DFT results

## Ti₆CuGa₂ (P6̄2m), neutral gallium vacancy (VGa), cell size N_atoms = 27
optB86b-vdW results
mean density of states in a window of roughly ±0.4 eV centred on EF: 1.468 states/eV per atom

## Sb₈Te₃ (C2/m)
rVV10 results
mean density of states in a window of roughly ±0.4 eV centred on EF: 0.205 states/eV per atom

## ZrTaW14 (Cmmm), neutral W vacancy (site 3 of 6), 32-atom cell, from the pure elements
BEEF-vdW results
remark: doubtful: it includes the strain energy of another functional's geometry
E_form: 3.18 eV

## Li₂NiO₃ (0 1 0) surface (C2/m), slab thickness = 12.6 Å
r2SCAN results
remark: doubtful: it includes the strain energy of another functional's geometry
surface formation energy: 2.49 J m⁻²

## ordered Si₀.₅Ge₀.₅ (1 0 0) surface (Fmmm), 13.7 Å thick hydrogen-passivated film
r²SCAN+SOC results
theoretical lowest direct bandgap: 1.043 eV

## Ga₃Al₃N₅P (Pm), neutral nitrogen vacancy (VN) (site 1 of 5), 24-atom supercell, referenced to the pure elements
BEEF-vdW results
E_form: 3.88 eV

## MgAgCuIn (1 1 0) surface (F4̄3m), slab thickness = 4.6 Å
PET-OMat-S (machine-learned potential) results
surface formation energy: 0.68 J m⁻²

## Na₃BS₃ (C2/c), neutral sodium vacancy (VNa) (site 1 of 2), cell size N_atoms = 28
PBEsol results
M_tot per cell: 1 μB
maximum local spin moment: 0.086 μB

## Hg2SeS (P21/m)
PBEsol+D3 results
remark: doubtful: it includes the strain energy of another functional's geometry
heat of formation: -0.17 eV per atom

## HfZrCTe (112̄0) surface (P3̄m1), slab thickness = 8.7 Å
r2SCAN results
theoretical bandgap energy: 0.00 eV

## AgAu₃Sn (0 0 1) surface (C2/c), slab thickness = 9.7 Å
HSE06 results
remark: doubtful: the cells may differ in a second way, such as a distortion that only some of them made, so their differences needn't come from the stated change
work function: 4.72 eV

## RhZnSb (1 1 0) surface (F4̄3m), slab thickness = 12.8 Å
PBEsol results
work function: 4.61 eV

## GeTiSe₃ (R3̄), ultrathin sheet, 1-layer-thick film
LDA results
magnetization M: 0.02 μ_B/atom

## K2PtTe2 (C2/m), P substituting for Te, 1 in 14
HISS results
theoretical maximum bandgap in the neighbourhood of the Fermi energy: 1.313 eV
theoretical ε(lowest unoccupied) − ε(highest occupied): 1.313 eV
M_tot per cell: 1 μB
maximum local spin moment: 0.356 μB

## CaSn₂Se₃ (C2/m)
LDA results
theoretical bandgap energy: 0.47 eV

## PtPd₂Te₃Se₃ (R3)
rVV10 results
lowest zone-center optical phonon frequency (negative if imaginary): 82.57 cm^-1

## Sc₈SnBi₃ (I4mm)
MACE-MPA-0 (machine-learned potential) results
bulk modulus: 56 GPa

## CaZn₂GaAl (1 0 0) surface (I4̄m2), slab thickness = 10.1 Å
LDA results
remark: doubtful: it includes the strain energy of another functional's geometry
surface formation energy: 1.34 J m⁻²

## Ca2Pd4Ga3Si (P-4m2), Pt substituting for Pd (site 1 of 3), 12.5% Pt
LDA results
mean density of states in a window of roughly ±0.4 eV centred on EF: 0.460 states/eV per atom

## In₃Ga₂P₄As (Cm), neutral interstitial copper (Cuᵢ), 30-atom supercell, referenced to the pure elements
PBEsol results
remark: doubtful
E_form: 1.46 eV

## ordered HfS₀.₈Se₁.₂ (P1̄), chlorine substituting for sulfur (ClS) (site 2 of 2), substitution level 1/8
rev-vdW-DF2 results
substitutional energy: -0.10 eV

## KNaCd₂Sb₂ (112̄0) surface (P3̄m1), slab thickness = 7.2 Å
HSE06 results
mean NN distance: 3.013 Å
distance between the top and bottom atomic planes of the slab: 5.262 Å
closest atom–atom distance: 2.816 Å

## In₂BiTe (0 0 1) surface (Cmcm), slab thickness = 9.2 Å
r2SCAN results
surface formation energy: 0.27 J m⁻²

## Y₂CoAl (P4/mmm), zinc substituting for aluminum (ZnAl), substitution level 1/8
PBEsol results
remark: doubtful
M_tot per cell: 4.474 μB

## ZrAl₂Si (I4/mmm), tin substituting for aluminum (SnAl), substitution level 1/18
r2SCAN results
unit cell dimension a: 3.856 Å
cell length c: 9.057 Å
mean dopant-site bond length (CN = 12): 2.989 Å
volumetric strain based on volume per atom: 1.223 %

## MgScZr (P4/nmm), neutral scandium-on-zirconium antisite (ScZr), 24-atom supercell, referenced to the pure elements
r2SCAN results
E_form: 0.03 eV

## TaNb2 (I4/mmm)
PBEsol results
average volume per atom: 17.6 Å^3/atom

## CsRbV₂N₄ (F4̄3m)
r2SCAN results
average volume per atom: 17.8 Å^3/atom

## Cs₂AgIrCl₆ (Fm3̄m)
mBEEF results
hole effective mass (harmonic mean over directions): 3.078 m_0

## LaBiO₃ (R3̄)
SevenNet-l3i5 (machine-learned potential) results
heat of formation: -2.32 eV per atom

## BaZnO2 (Pna21), (010) surface, 3.7 Å film
HSE06 results
theoretical lowest direct bandgap: 3.383 eV

## Fe2Co3 (R-3m), (0001) surface, 8.1 Å film
r2SCAN results
mean density of states in a window of roughly ±0.2 eV centred on EF: 0.663 states/eV per atom
DOS spin polarization near EF: -64.17 %
maximum local spin moment: 3.017 μB
M_orb for the most magnetic atomic species: 0.053 μB